Calculated properties

With r2SCAN+U, we obtain for Bi2FeInO6 (Pc) a mass per unit volume of 8.53 g/cm^3 and a ΔE vs. competing phases of 41 meV atom⁻¹. Calculations on BaHgSn (P6_3/mmc) with r²SCAN yield a mass per unit volume of 7.38 g/cm^3, a ΔE vs. competing phases of -28 meV atom⁻¹, an E_coh per atom of 2.62 eV per atom and a DOS at the Fermi level of 0.07 per eV per atom. With r²SCAN, we obtain for Zr3Zn (P4/nmm) a mass per unit volume of 6.68 g/cm^3, a ΔE vs. competing phases of 28 meV atom⁻¹, an E_coh per atom of 4.76 eV per atom and a DOS at the Fermi level of 0.97 per eV per atom. With r²SCAN, we obtain for Ag2MgSnO4 (C2/m) a mass per unit volume of 6.57 g/cm^3, a ΔE vs. competing phases of -39 meV atom⁻¹ and an E_coh per atom of 4.30 eV per atom. Calculations on CdZnSb4 (P2_1/c) with r2SCAN+rVV10 yield a mass per unit volume of 5.62 g/cm^3, a ΔE vs. competing phases of 7 meV atom⁻¹ and an E_coh per atom of 2.41 eV per atom. Calculations on Zr2Al5Si (P4/mmm) with r²SCAN yield a mass per unit volume of 4.21 g/cm^3, an E_coh per atom of 4.74 eV per atom and a DOS at the Fermi level of 0.218 per eV per atom. With r²SCAN, we obtain for Tl2O (R-3m) a mass per unit volume of 9.84 g/cm^3, a ΔE vs. competing phases of -92 meV atom⁻¹ and an E_coh per atom of 3.00 eV per atom. When Tl2O (R-3m) is measured, the density is 10.36 g/cm³ (rhombohedral) and the cohesive energy is 2.69 eV per atom (heats of formation). With r²SCAN, we obtain for Li3Ag4AuSi4P8 (P2) a mass per unit volume of 4.64 g/cm^3, a ΔE vs. competing phases of 22 meV atom⁻¹ and an E_coh per atom of 3.57 eV per atom.